With r2SCAN, we obtain for Sr4Pt2Au (R-3m, rhombohedral) a unit-cell parameter a of 5.239 Å and a c lattice constant of 25.77 Å.
Calculations on MnFeSi2 (P4/mmm, tetragonal) with HSE12 (remark: doubtful: a missing or small moment may come from starting with too little spin, or none) yield a density of electronic states g(E) within roughly 0.4 eV on either side of the Fermi level of 0.439 states/eV per atom.
Calculations on TaRuCu4 (F-43m, cubic) with r2SCAN yield a density of electronic states g(E) within roughly 0.4 eV on either side of the Fermi level of 0.587 states/eV per atom.
Calculations on hydrogen incorporated on the oxygen sublattice (H_O) (5-fold site) in orthorhombic perovskite lanthanum vanadite (on 1 of 24 sublattice sites) with HSE06 (remark: not the ground state) yield a net spin magnetic moment per cell of 17 Bohr magnetons and a max. atomic spin moment ms of 1.991 Bohr magnetons.
With vdW-DF2, we obtain for a neutral fluorine vacancy defect (Va_F) (site 5 of 6) in BaVSnF6 (P1, triclinic) (27-atom cell, μi = μi(pure element)) (remark: doubtful: it includes the strain energy of another functional's geometry) a ΔEf of 4.90 eV.
Calculations on O substituting for N (next to 1 Hf, 1 Ti and 4 Zr) in HfZr3TiN5 (I4mm) (20% O) with LDA yield a density of electronic states g(E) within roughly 0.4 eV on either side of the Fermi level of 0.375 states/eV per atom.
Calculations on Ba6SiGeO2 (I-42m, tetragonal) with r2SCANh (remark: doubtful: it includes the strain energy of another functional's geometry) yield a mixing enthalpy with respect to I4/mcm Ba3GeO and I4/mcm Ba3SiO of -0.072 meV/atom.
With PBEsol, we obtain for the (100) surface of Sr3V2O8 (C2) (13.1 Å film) a mean NN distance of 1.881 Å, a film thickness measured between the outermost atomic centers of 13.14 Å and a minimum interatomic distance of 1.670 Å.
With MACE-MPA-0 (machine-learned potential), we obtain for Hf5CuZn4 (P4/mmm, tetragonal) an enthalpy of formation of -0.17 eV atom⁻¹.
Calculations on PbSbO2I (P21/m, monoclinic) with MACE-MPA-0 (machine-learned potential) yield an enthalpy of formation of -1.28 eV atom⁻¹.
With B3PW91, we obtain for LiLuS2 (R-3m, rhombohedral) a computed largest energy gap near the Fermi level of 3.383 eV and a computed HOMO-LUMO energy gap ΔEHL of 3.383 eV.
With r2SCAN, we obtain for the (110) Ti5WMn4 surface (P4/mmm, tetragonal) (film 8.4 angstroms in thickness) (remark: doubtful) a surface energy γ of 1.79 J m-2.